* Ag$_4$Al$_3$GaSe$_8$ [No. 1]: GGA-PBEsol effective mass of electrons 0.11 mₑ
* HfAuAl (10$\bar{1}$0) [No. 189], 11.7 Å slab: MACE-MPA-0 (machine-learned potential) surface energy per unit area 1.7 J/m²
* In$_4$Ga$_2$AlP$_7$ [No. 8], neutral point defect $\mathrm{Al_{P}}$ (site 3 of 7), 42-atom cell, chemical potentials of the pure elements: MS1 (remark: doubtful: it includes the strain energy of another functional's geometry) formation energy E$_f$ 3.1 eV
* MgAlB$_4$ (11$\bar{2}$0) [No. 191], 7.6 Å slab: TASK density of states within about 0.2 eV of the Fermi energy 0.178 states/eV per atom
* CaPdRhGeP [No. 5]: MACE-MPA-0 (machine-learned potential) excess enthalpy over a mechanical mixture of I4mm CaRh$_2$GeP and I4mm CaPd$_2$GeP 37.03 meV per atom
* Cd4Se3Te [Amm2], neutral Se interstitial, 32-atom cell, from the pure elements: r2SCAN+D4 (remark: doubtful: it includes the strain energy of another functional's geometry) formation energy E$_f$ 1.1 eV
* 16H polytype of CdI$_2$ [No. 186], atomically thin sheet, thickness of 2 layers: r2SCAN+rVV10 ionisation energy 6.7 eV
* CaV3O8 [C2/m], (110) surface, 14.0 Å film: r2SCAN+rVV10 surface energy per unit area 1.2 J/m²
* LaScPd$_6$ [No. 123], neutral point defect $\mathrm{V_{La}}$, 32-atom cell, chemical potentials of the pure elements: r2SCAN-L (remark: doubtful: it includes the strain energy of another functional's geometry) formation energy E$_f$ 4.3 eV
* Li$_2$Al$_2$SeTe$_3$ [No. 5]: GGA-PBEsol Θ$_D$ (elastic) 201.5 K
* C14 Laves phase KNa$_2$ (10$\bar{1}$0), 12.7 Å slab: r²SCAN calculated E$_g$ 0.0 eV
* Al$_2$GeO$_5$ (0 0 1) [No. 63], 14.2 Å slab: vdW-DF3-opt2 ionisation energy 8.2 eV
* Sc3RuPt2 [P-3m1], (10-10) surface, 11.8 Å film: r²SCAN calculated E$_g$ 0.0 eV
* Ti$_2$Co (1 0 0) [No. 139], 11.8 Å slab: HSE (remark: doubtful) WF 3.6 eV
* BaZnGa (11$\bar{2}$0) [No. 194], 4.4 Å slab: rev-vdW-DF2 density of states within about 0.2 eV of the Fermi energy 1.266 states/eV per atom
* Ti3Pt4Si4 [Immm]: GGA-PBEsol volume 15 Å³/atom
* AgBSe2, (110) film, about 8 Å thick (on the ordered crystal's own axes), with Te for the outermost Se: HSE calculated E$_g$ 2.1 eV
* Ta$_2$BP [No. 194]: r²SCAN density of states within about 0.4 eV of the Fermi energy 0.209 states/eV per atom
* Mn$_3$Co (1 1 0) [No. 225], 4.0 Å slab: r2SCAN+rVV10 (remark: doubtful: it includes the strain energy of another functional's geometry) surface energy per unit area 1.8 J/m²
* MnCu$_{14}$Zn [No. 38], neutral point defect $\mathrm{V_{Cu}}$ (site 6 of 7), 48-atom simulation cell: r²SCAN average outward displacement of the defect's nearest neighbors -0.022 Å, maximum change in position of a host atom 0.035 Å
* Ba2CaS3 [P-3m1]: DD-r2SCANH calculated max. energy gap near E$_F$ 3.654 eV, calculated occupied-unoccupied gap 3.654 eV
* Hf$_2$ZrTaSi$_2$ [No. 42]: OFR2 density of states within about 0.2 eV of the Fermi energy 0.421 states/eV per atom
* LaCuHf$_2$N$_4$ [No. 63], point defect $\mathrm{As_{N}}$ (next to 4 Hf), 1 in every 16 substituted: r²SCAN unit-cell parameter a 3.382 Å, lattice parameter b 11.13 Å, lattice constant c 11.24 Å, mean distance between the dopant and its 4 nearest neighbours 2.532 Å, relative change in volume per atom 4.400 %
* Cs$_2$K$_2$CdP$_2$ (11$\bar{2}$0) [No. 166], 14.4 Å slab: DFT-LDA CBM depth below vacuum 2.5 eV
* Hf$_2$Co$_3$Ge (10$\bar{1}$0) [No. 194], 4.3 Å slab: HSE WF 4.0 eV
* In3P2As [Pmm2], Ge substituting for As, 1 in 4: r²SCAN unit-cell parameter a 4.168 Å, lattice parameter b 12.70 Å, lattice constant c 6.037 Å, mean distance between the dopant and its 4 nearest neighbours 2.612 Å, relative change in volume per atom 0.089 %
* CaSnO$_3$ (10$\bar{1}$1) [No. 148], 9.1 Å slab: DFT-LDA calculated min. direct gap 2.233 eV
* Zr$_2$InS$_4$ [No. 10], neutral point defect $\mathrm{V_{Zr}}$ (site 1 of 2), 28-atom simulation cell: GGA-PBEsol density of states within about 0.4 eV of the Fermi energy 0.102 states/eV per atom
* TaNbMoP$_3$ [No. 8]: vdW-DF3-opt2 calculated E$_g$ 0.0 eV
* Y$_2$Ir$_3$PdGa$_4$ [No. 21], point defect $\mathrm{Ru_{Ir}}$ (4-fold site), 1 in every 9 substituted: mBEEF density of states within about 0.4 eV of the Fermi energy 0.513 states/eV per atom
* Ta$_3$Mo$_2$ [No. 166], point defect $\mathrm{Ti_{Ta}}$ (next to 7 Mo and 7 Ta), 1 in every 21 substituted: r2SCAN+D3(BJ)-ATM density of states within about 0.4 eV of the Fermi energy 0.756 states/eV per atom
* Y4RuIr [C2/c], neutral Ru vacancy, 24-atom cell: GGA-PBEsol density of states within about 0.4 eV of the Fermi energy 0.928 states/eV per atom